DFT results

formula & system & method & remark & E_seg at the most stable segregation site, relative to an interstitial site in bulk Ir (negative if bound) [eV] \\
\hline
C at the Σ5 (310)[001] symmetric tilt grain boundary in fcc Ir & one solute atom per 0.94 nm² & PBEsol & the same calculation in r2SCAN missed its lab check & -1.85 \\